[LAK on r2SCAN geometries] amorphous ternary oxide containing indium and zinc in a mole ratio of 1 to 5, Zn atom (bonded to 5 O; 3.14 Å from the defect) at interstitial H (charge -1; as H on metal; nearest metals In at 1.8 Å, Zn at 2.7 Å, In at 2.8 Å, Zn at 2.9 Å and Zn at 2.9 Å) (remark: such values missed their lab check; a learned potential made the glass; usually not the lowest form at this charge; includes a lasting rearrangement of the glass): C_Q(⁶⁷Zn) = 15.2 MHz